DFT results

1. ferroelectric Pca2_1 Hf0.5Zr0.5O2(001) film sandwiched between Mo(110) electrodes under short-circuit conditions, 8 cation layers thick, ordered alloy, bcc Mo strained to match the film, abrupt single-domain model, polarization referenced to cubic fluorite, 1/2 O added per outermost cation at the top interface: PBEsol on r2SCAN+rVV10 geometries (remark: not checked against measurements) up-minus-down polarization difference in n-type SBH, averaged over both electrodes 0.13 eV, energy difference between polarization states (up minus down) -0.15 J m-2
2. short-circuited TiN(111)/Pca2_1-Hf0.5Zr0.5O2(001)/TiN(111) heterostructure with each electrode terminated by its Ti plane, 8 cation planes thick, ordered alloy, rock-salt TiN strained to fit the film, abrupt single-domain model, polarization counted from cubic fluorite, with 1/2 O removed for each outermost cation at its top interface: PBEsol on r2SCAN+rVV10 geometries (remark: not checked against measurements) up-minus-down polarization difference in n-type SBH, averaged over both electrodes -0.03 eV, energy difference between polarization states (up minus down) 0.00 J m-2
3. polar tetragonal (P4mm) PbTiO3(001) slab between the (001) faces of two short-circuited platinum electrodes, 17 cation planes thick, ending in PbO, fcc Pt strained to fit the film, abrupt single-domain model, with La in place of all the outermost cations at its top interface: RPBE on r2SCAN+rVV10 geometries (remark: not checked against measurements; carriers spilled into the film in r2SCAN+rVV10, so barriers and fields reflect a pinned band edge, not the interface; a band edge is near the Fermi level in r2SCAN+rVV10, so carriers may spill into the film) up-minus-down polarization difference in n-type SBH, averaged over both electrodes -0.90 eV
4. a shorted capacitor of wurtzite Al0.67Sc0.33N (0001) on Pt(111) and under Ti-ended TiN(111), 8 cation planes thick, ordered alloy with zigzag chains of the rarer cation, fcc Pt and rock-salt TiN strained to fit the film, abrupt single-domain model: TASK on r2SCAN+rVV10 geometries (remark: not checked against measurements; the top electrode is strained by up to 5.6%) up-minus-down polarization difference in n-type SBH, averaged over both electrodes 0.40 eV
5. ferroelectric Pca2_1 Hf0.5Zr0.5O2(001) film sandwiched between W(110) electrodes under short-circuit conditions, 8 cation layers thick, ordered alloy, bcc W strained to match the film, abrupt single-domain model, polarization referenced to cubic fluorite, 1/2 H added per outermost cation at the top interface: LDA on r2SCAN+rVV10 geometries (remark: not checked against measurements) up-minus-down polarization difference in n-type SBH, averaged over both electrodes -0.17 eV, energy difference between polarization states (up minus down) -0.13 J m-2
6. wurtzite Al0.67Sc0.33N(0001) thin-film capacitor with its top and bottom Mo(110) electrodes shorted together, 8 cation planes thick, ordered alloy with zigzag chains of the rarer cation, bcc Mo strained to fit the film, abrupt single-domain model, with 2/3 N added for each outermost cation at its top interface: TASK on r2SCAN+rVV10 geometries (remark: not checked against measurements; an electrode reconstructed) up-minus-down polarization difference in n-type SBH, averaged over both electrodes -0.27 eV
7. wurtzite Al0.67Sc0.33N(0001) thin-film capacitor with its top and bottom Pt(111) electrodes shorted together, 8 cation planes thick, ordered alloy with zigzag chains of the rarer cation, fcc Pt strained to fit the film, abrupt single-domain model, with 1/3 N removed and 1/3 O added for each outermost cation at its top interface: PBEsol on r2SCAN+rVV10 geometries (remark: not checked against measurements) up-minus-down polarization difference in n-type SBH, averaged over both electrodes -0.44 eV, energy difference between polarization states (up minus down) -0.04 J m-2
8. tetragonal-phase (P4mm) BaTiO3(001) with RuO2-terminated SrRuO3(001) top and bottom contacts shorted together, 17 cation planes thick, ending in BaO, cubic perovskite SrRuO3 strained to fit the film, abrupt single-domain model, with Ca in place of all the outermost cations at its top interface: RPBE on r2SCAN+rVV10 geometries (remark: not checked against measurements; sensitive to spin; a band edge may be pinned at the Fermi level; a band edge is near the Fermi level in r2SCAN+rVV10, so carriers may spill into the film) up-minus-down polarization difference in n-type SBH, averaged over both electrodes 0.05 eV
9. PbTiO3(001) thin-film capacitor (polar tetragonal P4mm phase) with TiN(001) electrodes at zero bias (short circuit), 16 cation planes thick, ending in TiO2 below and PbO above, rock-salt TiN strained to fit the film, abrupt single-domain model: RPBE on r2SCAN+rVV10 geometries (remark: not checked against measurements; the electrode is strained by up to 8.1%; sensitive to the k-mesh; carriers spilled into the film in r2SCAN+rVV10, so barriers and fields reflect a pinned band edge, not the interface) up-minus-down polarization difference in n-type SBH, averaged over both electrodes 0.08 eV
10. a shorted capacitor of tetragonal (P4mm) KNbO3 (001) between TiC(001) electrodes, 16 cation planes thick, ending in NbO2 below and KO above, rock-salt TiC strained to fit the film, abrupt single-domain model: LDA on r2SCAN+rVV10 geometries (remark: not checked against measurements; the electrode is strained by up to 8.1%; sensitive to the k-mesh; carriers spilled into the film in r2SCAN+rVV10, so barriers and fields reflect a pinned band edge, not the interface) up-minus-down polarization difference in n-type SBH, averaged over both electrodes -0.05 eV
11. wurtzite-phase Al0.67Sc0.33N (0001) layer between two grounded Ti-terminated TiN (111) contacts, 8 cation planes thick, ordered alloy with zigzag chains of the rarer cation, rock-salt TiN strained to fit the film, abrupt single-domain model, with 2/3 N added for each outermost cation at its top interface: LDA on r2SCAN+rVV10 geometries (remark: not checked against measurements; the electrode is strained by up to 5.6%; an electrode reconstructed) up-minus-down polarization difference in n-type SBH, averaged over both electrodes -0.55 eV, energy difference between polarization states (up minus down) -2.24 J m-2
12. ferroelectric Pca2_1 Hf0.5Zr0.5O2(111) film sandwiched between Ru(0001) electrodes under short-circuit conditions, 6 cation planes thick, ordered alloy, hcp Ru strained to fit the film, abrupt single-domain model, polarization counted from cubic fluorite, with La in place of all the outermost cations and 1/2 O removed for each outermost cation at its top interface: PBEsol on r2SCAN+rVV10 geometries (remark: not checked against measurements) up-minus-down polarization difference in n-type SBH, averaged over both electrodes -0.22 eV, energy difference between polarization states (up minus down) -0.16 J m-2
13. wurtzite Al0.67Sc0.33N(0001) thin-film capacitor with its top and bottom Al(111) electrodes shorted together, 8 cation planes thick, ordered alloy with zigzag chains of the rarer cation, fcc Al strained to fit the film, abrupt single-domain model, with 1/3 N added for each outermost cation at its top interface: PBEsol on r2SCAN+rVV10 geometries (remark: not checked against measurements; an electrode reconstructed) up-minus-down polarization difference in n-type SBH, averaged over both electrodes -0.11 eV, energy difference between polarization states (up minus down) 0.08 J m-2
14. a shorted capacitor of tetragonal (P4mm) BaTiO3 (001) between Co-ended CoAl(001) electrodes, 16 cation planes thick, ending in TiO2 below and BaO above, CsCl-type CoAl strained to fit the film, abrupt single-domain model: RPBE on r2SCAN+rVV10 geometries (remark: not checked against measurements; carriers spilled into the film in r2SCAN+rVV10, so barriers and fields reflect a pinned band edge, not the interface; sensitive to spin) up-minus-down polarization difference in n-type SBH, averaged over both electrodes -0.03 eV
15. polar tetragonal (P4mm) PbTiO3(001) slab between the (001) faces of two short-circuited palladium electrodes, 16 cation planes thick, ending in TiO2 below and PbO above, fcc Pd strained to fit the film, abrupt single-domain model: PBEsol on r2SCAN+rVV10 geometries (remark: not checked against measurements; carriers spilled into the film in r2SCAN+rVV10, so barriers and fields reflect a pinned band edge, not the interface) up-minus-down polarization difference in n-type SBH, averaged over both electrodes 0.18 eV
16. shorted capacitor of wurtzite Al0.67Sc0.33N (0001) on Ti-ended TiN(111) and under Al(111), 8 cation planes thick, ordered alloy with zigzag chains of the rarer cation, rock-salt TiN and fcc Al strained to fit the film, abrupt single-domain model: RPBE on r2SCAN+rVV10 geometries (remark: not checked against measurements; the bottom electrode is strained by up to 5.6%; an electrode reconstructed) up-minus-down polarization difference in n-type SBH, averaged over both electrodes -0.58 eV, energy difference between polarization states (up minus down) -0.45 J m-2